DFT results

According to LDA on r²SCAN+rVV10 geometries, the 180° domain wall on (010) in polar orthorhombic (Pca21) ZrO2 (with the tetragonal pattern reversed and the polar layers in register, which is locally Pbca, strained across the polar axis by 0% along a and +3% along b) (remark: not checked against measurements) has a domain wall energy density of -3.3 mJ/m² and a barrier for rigid one-step wall motion, O staying in its cation tetrahedron of 443.9 mJ/m².